First-principles data

| formula | symmetry | method | net magnetic moment [μB/atom] |
|---|---|---|---|
| Ga2Ni3Mn | P-3m1 | MS-PBEl | 0.7 |